Simulation summary

compound	space group	case	theory	remark	result
orthorhombic YCoAl2	#63	structure optimized with r2SCAN, axes chosen so that b > c > a	LAK	-	ρ₀λ product along a (constant mean free path approximation) 10.7 ×10⁻¹⁶ Ω m²; b-axis ρ₀λ figure of merit in the constant-mean-free-path approximation 20.0 ×10⁻¹⁶ Ω m²; resistivity–mean free path product for transport along c, constant-λ approximation 13.0 ×10⁻¹⁶ Ω m²; ρλ (constant λ, from direction-averaged σ) 13.6 ×10⁻¹⁶ Ω m²
AgCd	Pm-3m	r2SCAN structure	DFT-HSE06	the lattice has imaginary phonons at 295 K in one or more functionals	ρ₀ × λ, isotropic constant electron mean free path 9.16 ×10⁻¹⁶ Ω m²